HSE06 gives interstitial H in amorphous In-Ga-Zn-O with an In:Ga:Zn atomic ratio of 1:1:4 (E_F at CBM, ½H₂ as reference state, 156-atom structure no. 2) (remark: a learned potential made the glass; the activation energy is too high, to judge by measurements) an E_f + E_m (lowest formation energy, long-range migration barrier), q = +1 of 0.14 eV. HSE06 (relaxed in HSE06) predicts that interstitial H in amorphous Ga-Zn oxide (Ga:Zn = 1:2) (mean over samples, Fermi level at the conduction band minimum, against ½H2) (remark: a learned potential made the glass; the activation energy is too high, to judge by measurements) has an E_f + E_m (lowest formation energy, long-range migration barrier), q = +1 of 0.73 eV. HISS predicts that O vacancy in a-Ga₂O₃ (mean across samples, E_F at CBM, reservoir ½O₂) (remark: a learned potential made the glass; not checked against measurements) has an E_f + E_m (lowest formation energy, long-range migration barrier), q = +2 of 6.38 eV. r2SCAN gives interstitial hydrogen in amorphous InGaZnO₄ quenched at 3 K/ps (E_F at CBM, ½H₂ as reference state, 168-atom structure no. 6) (remark: a learned potential made the glass; the activation energy is too high, to judge by measurements) an E_f + E_m (lowest formation energy, long-range migration barrier), q = +1 of 0.21 eV. HSE06 gives vacant O site in amorphous In–Zn oxide (In:Zn = 1:1) (E_F at CBM, ½O₂ as reference state, 162-atom structure no. 7) (remark: a learned potential made the glass; not checked against measurements; corrected for the glass's own relaxation) an E_f + E_m (lowest formation energy, long-range migration barrier), q = +2 of 2.79 eV. HISS predicts that H at an interstitial site in amorphous In-Zn oxide (In:Zn = 1:2 at. ratio) (E_F at CBM, ½H₂ as reference state, 156-atom structure no. 1) (remark: a learned potential made the glass; the activation energy is too high, to judge by measurements) has an E_f + E_m (lowest formation energy, long-range migration barrier), q = +1 of 0.50 eV. HISS predicts that an O vacancy in amorphous Ga-Zn oxide (Ga:Zn = 1:1) (mean over samples, Fermi level at the conduction band minimum, against ½O2) (remark: a learned potential made the glass; not checked against measurements) has an E_f + E_m (lowest formation energy, long-range migration barrier), q = +2 of 6.04 eV. HSE06 predicts that V_O defect in amorphous In-Ga-Zn oxide, In/Ga/Zn = 2/1/3 (mean across samples, E_F at CBM, reservoir ½O₂) (remark: a learned potential made the glass; not checked against measurements) has an E_f + E_m (lowest formation energy, long-range migration barrier), q = +2 of 2.99 eV. HISS predicts that interstitial H in amorphous In-Zn oxide (In:Zn = 1:3) (153-atom sample no. 6, Fermi level at the conduction band minimum, against ½H2) (remark: a learned potential made the glass; the activation energy is too high, to judge by measurements; the highest saddle's energy is only estimated) has an E_f + E_m (lowest formation energy, long-range migration barrier), q = +1 of 0.40 eV. HSE06 predicts that V_O defect in amorphous In-Ga-Zn oxide, In/Ga/Zn = 3/1/1 (E_F at CBM, ½O₂ as reference state, 168-atom structure no. 2) (remark: a learned potential made the glass; not checked against measurements) has an E_f + E_m (lowest formation energy, long-range migration barrier), q = +2 of 2.62 eV. DD-PBE0 gives H at an interstitial site in amorphous In-Zn oxide (In:Zn = 1:5 at. ratio) (E_F at CBM, ½H₂ as reference state, 150-atom structure no. 4) (remark: a learned potential made the glass; the activation energy is too high, to judge by measurements) an E_f + E_m (lowest formation energy, long-range migration barrier), q = +1 of 0.30 eV. HSE06 (relaxed in HSE06) gives V_O defect in amorphous In-Ga-Zn oxide, In/Ga/Zn = 1/3/2 (E_F at CBM, ½O₂ as reference state, 168-atom structure no. 6) (remark: a learned potential made the glass; not checked against measurements) an E_f + E_m (lowest formation energy, long-range migration barrier), q = +2 of 4.52 eV.